## amorphous ternary oxide containing gallium and zinc in a mole ratio of 2 to 1, O atom (bonded to 2 Ga and 1 Zn; to 2 Ga without the defect; 3.27 Å from the defect) at interstitial H (charge +1; as a hydroxyl; nearest metals Ga at 2.3 Å, Ga at 2.4 Å, Ga at 2.6 Å, Ga at 3.3 Å and Ga at 3.3 Å)
LAK on r2SCAN geometries results
remark: such values missed their lab check; a learned potential made the glass
oxygen-17 quadrupolar coupling C_Q: -5.97 MHz

## amorphous ternary oxide containing gallium and zinc in a mole ratio of 1 to 5, O atom (bonded to 1 Ga and 3 Zn; 3.01 Å from the defect) at an O vacancy (charge +2; the missing O was bonded to 1 Ga and 2 Zn; nearest metals Zn at 2.2 Å, Zn at 2.3 Å, Ga at 2.7 Å, Ga at 3.1 Å and Zn at 3.3 Å)
HSE06 on r2SCAN geometries results
remark: such values missed their lab check; a learned potential made the glass; includes a lasting rearrangement of the glass
oxygen-17 quadrupolar coupling C_Q: -2.04 MHz

## amorphous ternary oxide containing indium and gallium in a mole ratio of 1 to 2, O atom (bonded to 2 In and 1 Ga; 3.78 Å from the defect) at an O vacancy (charge +2; the missing O was bonded to 2 In and 1 Ga; nearest metals In at 2.2 Å, In at 2.3 Å, Ga at 2.8 Å, Ga at 3.3 Å and Ga at 3.5 Å)
LAK on r2SCAN geometries results
remark: such values missed their lab check; a learned potential made the glass; includes a lasting rearrangement of the glass
oxygen-17 quadrupolar coupling C_Q: 5.08 MHz

## amorphous In-Ga oxide (In:Ga = 3:1), O atom (bonded to 3 In; 2.76 Å from the defect) at an O vacancy with one H 2.6 Å away (charge -1; as H on metal; the missing O was bonded to 3 In; the metals nearest to the vacant site are In at 1.6 Å, In at 2.2 Å, In at 2.5 Å, In at 2.8 Å and Ga at 3.0 Å)
r²SCAN results
remark: such values missed their lab check; a learned potential made the glass; it may ionize in a larger cell; metals trap two of the electrons, and in HSE06 such forms are almost never as stable as charge +1
oxygen-17 quadrupolar coupling C_Q: 5.32 MHz
ηQ: 0.35

## amorphous mixed oxide of indium, gallium and zinc in the atomic proportions 1:2:1, O atom (neighbours Ga at 1.82 Å (which has 3 O), Ga at 1.87 Å (4 O), In at 2.38 Å (5 O); 2.36 Å from the defect) at an O vacancy holding one H (charge +1; as H on metal; the missing O was bonded to 1 In and 2 Ga; nearest metals Ga at 1.9 Å, In at 2.1 Å, Ga at 2.4 Å, Zn at 2.8 Å and In at 3.6 Å)
LAK on r2SCAN geometries results
remark: such values missed their lab check; a learned potential made the glass
oxygen-17 quadrupolar coupling C_Q: 6.35 MHz
ηQ: 0.27

## amorphous mixed oxide of indium, gallium and zinc in the atomic proportions 1:3:2, O atom (bonded to 1 In, 2 Ga and 1 Zn; to 1 In and 2 Ga without the defect; 3.35 Å from the defect) at an O vacancy (charge 0; the missing O was bonded to 1 In and 2 Zn; nearest metals Zn at 1.8 Å, In at 1.8 Å, Zn at 1.8 Å, In at 3.4 Å and In at 3.4 Å)
HSE06 on r2SCAN geometries results
remark: such values missed their lab check; a learned potential made the glass
oxygen-17 quadrupolar coupling C_Q: -3.44 MHz

## amorphous ternary oxide containing indium and zinc in a mole ratio of 5 to 1, O atom (bonded to 3 In; 3.19 Å from the defect) at interstitial H (charge -1; as H on metal; nearest metals In at 1.9 Å, In at 2.0 Å, In at 2.9 Å, In at 3.1 Å and In at 3.3 Å)
HSE06 on r2SCAN geometries results
remark: such values missed their lab check; a learned potential made the glass; usually not the lowest form at this charge; includes a lasting rearrangement of the glass
oxygen-17 quadrupolar coupling C_Q: 5.44 MHz

## amorphous ternary oxide containing indium and zinc in a mole ratio of 2 to 1, O atom (bonded to 4 In at 2.07 to 2.25 Å), defect-free, quenched sample 6
LAK on r2SCAN geometries results
remark: such values missed their lab check; a learned potential made the glass
oxygen-17 quadrupolar coupling C_Q: 1.88 MHz